DFT results

Formula, Space group, System, Theory, Remark, Result
wurtzite gallium(III) nitride, -, "(Si_{Ga}–Mn_{Ga}) defect complex, charge +1, spin 2, about Cs symmetry, nucleus: Ga with 4 N at 1.94 to 1.96 Å, 3.16 Å from the atom with the most spin, mean of 2 alike", r2SCAN on HSE06 geometries, the isotropic part lacks core polarization; in a test radical the isotropic part was over 25% off the all-electron value, "isotropic hyperfine parameter a(⁶⁹Ga) 17.3 MHz; b(⁶⁹Ga) (axial hf term, A∥ = a + 2b) 0.93 MHz"
"H abstraction from adsorbed SiHOC(CH3)(CHC(CH3)(O)), giving SiOC(CH3)(CHC(CH3)(O))* + H*, on Rh(100)", -, -, harmonic transition-state theory on r2SCAN+rVV10//rev-vdW-DF2, "the same calculation in rev-vdW-DF2 missed its lab check on barriers; the path may rise further; only an estimate, as no saddle converged", "log10 of the forward rate constant in s⁻¹ at 200 °C 6.2; log10 of the forward rate constant in s⁻¹ at 300 °C 7.5; log10 of the forward rate constant in s⁻¹ at 400 °C 8.4; log₁₀(k_−1/s⁻¹), reverse step, per site with θ = 1 for each reacting adsorbate, T = 300 °C 3.6"
polar Pca2₁ phase of Hf0.5Zr0.5O2 with 3.12 cat.% Ba and compensating vacancies on 1.56% of O sites, -, "(001) film, +2% biaxial strain, Zr16Hf15BaO63 SQS cell, homogeneous polarization switching via Pbcm with O crossing the cation planes", DFT-PBEsol, not checked against measurements, "activation barrier for ferroelectric switching 151.1 meV per formula unit; energy of the switched state relative to the initial state, with the dopant sites unchanged 0.8 meV per formula unit; spontaneous polarization Ps (half the switched charge along c) 67.4 μC/cm²"
wurtzite beryllia, -, "(F_{O}–F_{O}) defect complex, charge 0, atom: Be with 1 F at 1.53 Å, 2 O at 1.63 to 1.68 Å and 1 Be at 2.16 Å, 1.4 Å from the defect", r2SCAN ΔSCF, "such values missed their lab check, which had only other elements", Be 1s core-electron binding energy shift (ΔCEBE) relative to the pristine lattice -0.96 eV
rutile stannic oxide, #136, "(N_{O}–N_{O}) defect complex, charge state +1, total spin 1/2, approximate point group C1", DD-PBE0 on HSE06 geometries, this charge is never the stable one, N↑ − N↓ summed over all N atoms 0.85 electrons; N↑ − N↓ summed over all O atoms 0.11 electrons; N↑ − N↓ summed over all Sn atoms 0.04 electrons
Ga2O3 in the amorphous phase, -, "Ga atom (with a share of the trapped electrons; neighbours O at 1.90, 1.90 and 1.91 Å; nearest metal Ga at 2.41 Å; 1.65 Å from the defect) at an O vacancy holding one H (charge -1; as H on metal; the missing O was bonded to 3 Ga; nearest metals Ga at 1.7 Å, Ga at 1.7 Å, Ga at 2.0 Å, Ga at 3.3 Å and Ga at 3.3 Å)", HSE06 ΔSCF on r2SCAN geometries, "not checked against measurements; a learned potential made the glass; metals trap two of the electrons; without the cell's charged background, about 0.2 eV higher per unit of positive charge", XPS chemical shift ΔEb of the Ga 2p level relative to its mean in the defect-free film -1.09 eV
"third first-order saddle point for F⁻-induced rupture of the Zr-O bond in a Zr(OH)F2-OZr(OH)3 cluster representing ZrO2, in aqueous solution", -, "3 further explicit waters, etchant at 1 mol/L, a path on which the metal first binds the new group; at this point: Zr-O breaks", ωB97M-V/SMD//B3LYP-D4, -, Wiberg bond index of the Zr–O bond to the leaving group 0.05; partial charge on the central Zr from IAO population analysis 1.88 e; intrinsic atomic orbital (IAO) charge of the departing oxygen -0.89 e
Y at the Σ3 (111)[1-10] symmetric tilt grain boundary of bcc Mo, -, "solute swapped for a Mo atom 2.9 Å from the plane of the boundary, one per 0.69 nm² of boundary area", DFT (r2SCAN), this method missed its lab check, E_seg relative to a substitutional site in bulk Mo (negative if bound) 0.12 eV
H-terminated Si0.5Ge0.5(100)-(2×1) (one H per dimer atom), -, "band of the C-H stretch of CH2 bonded to C and N (mixed with the symmetric C-H stretch of CH3 bonded to N; the lower in wavenumber of 2 such; 3 modes per cell) at the reacting site after the step Si-H* + Hf(NEtMe)4 → Si-Hf(NEtMe)3* + HNEtMe, simulation cell of 1.2 nm²", r2SCAN+rVV10, not checked against measurements; one random arrangement of the alloy; the product may have lower forms, surface-normal component of the infrared intensity per cell 82 km/mol
"ZnO(0001) (wurtzite, hydroxylated, 5.6 bridging OH/nm²)", -, "surface O atom (bonded to H and Zn, and to Cl of the adsorbate; donating an H bond to O; 0.5 Å above the adsorbate-free surface's top heavy atom) beside intact adsorbed ClF3, surface coverage 0.92 nm⁻²", r2SCAN ΔSCF on r2SCAN+rVV10 geometries, "its lab check passed, but had no case like this; the slab has an unscreened polarization field; partly dissociated, with a bond stretched by over 18%; at best metastable, as a reacted form is lower; a bond of the surface opens", O 1s final-state shift vs. the substrate line 0.46 eV
SiC (silicon carbide), #186, "iron replacing silicon at the carbon-core 90° Shockley partial basal dislocation, 4H polytype, Burgers vector 1/3⟨1-100⟩, line along ⟨11-20⟩, glide plane (0001), core structure: glide set, with the double-period reconstruction, one defect per 12.3 Å of line", HSE06 on r2SCAN geometries, the same calculation in r2SCAN missed its lab check in Si, "defect–dislocation binding energy at midgap EF, q = 0 at the core and q = -1 in the bulk, positive for attraction 0.70 eV; defect–dislocation interaction energy at defect charge q = 0, with attraction counted as positive 1.39 eV; defect–dislocation interaction energy at defect charge q = -1, with attraction counted as positive 0.65 eV; defect–dislocation interaction energy at defect charge q = -2, with attraction counted as positive 0.89 eV"
"amorphous multicomponent oxide with In, Ga and Zn cations in a mole ratio of 1:1:4", -, "O atom (bonded to 1 In, 1 Ga and 2 Zn; 2.82 Å from the defect) at an O vacancy holding one H (charge -1; as H on metal; the missing O was bonded to 1 Ga and 2 Zn; nearest metals Ga at 1.6 Å, Zn at 1.7 Å, Zn at 2.3 Å, Zn at 3.1 Å and Zn at 3.2 Å)", HSE06 on r2SCAN geometries, "such values missed their lab check; a learned potential made the glass; metals trap two of the electrons, and in HSE06 such forms are almost never as stable as charge +1; the sign means little, as η is near 1", ¹⁷O quadrupole coupling C_Q (eQV_zz/h) -2.71 MHz